First-principles data

Within r2SCAN, monoclinic IrNiCu2 in C2/m (+2% biaxial strain in the (100) plane) is found to have an a of 8.483 Å, a lattice parameter b of 2.617 Å, a c lattice constant of 4.523 Å, a crystal density of 12.74 g/cm^3, an average nearest-neighbor distance of 2.549 Å and a smallest first-neighbour distance of nickel of 2.537 Å.

ScHSSe in Cmc21 (+3% biaxial strain in the (010) plane) was studied in r2SCAN+rVV10 (remark: doubtful), where its harmonic mean of the directional hole effective masses equals 0.714 m_0.

Within SevenNet-0 (machine-learned potential), tetragonal La2Pt2In in P4/mbm is found to have an elastic stiffness constant C44 of 20.22 GPa, a ν_VRH of 0.428, a longitudinal wave speed cL in a polycrystal of 3.073 km/s, a polycrystalline transverse sound velocity of 1.089 km/s and a ΘD (elastic) of 125.8 K.

Within r2SCAN, Zr4FeNiSb2 in Pm (on the lattice of Zr4FeNiAs2) is found to have a density of electronic states g(E) within roughly 0.2 eV on either side of the Fermi level of 0.701 states/eV per atom.

tetragonal CsAgCdTe2 in I-4m2 was studied in r2SCAN, where its electron effective mass m* equals 0.19 m_0.

Within PBEsol, Ba3ZnS4 in R-3c is found to have a VRH shear modulus G of 24.37 GPa, a modulus of elasticity (Hill average) of 62.00 GPa, an elastic stiffness constant C11 of 89.17 GPa, an elastic stiffness constant C12 of 29.92 GPa and an elastic stiffness constant C13 of 23.87 GPa.

Within HSE06, Ga2PAs in Cm (+3% biaxial strain in the (010) plane) is found to have a calculated minimum direct energy gap of 1.394 eV. Measurements on GaP0.5As0.5 (alloy, F-43m) find a smallest direct gap of 2.04 eV (polycrystal, 1e+17 carriers per cm³, 300 K, electroreflectance).

monoclinic AgMnInTe3 in Cm (spins parallel) was studied in TASK, where its magnetic moment equals 0.83 μB per atom.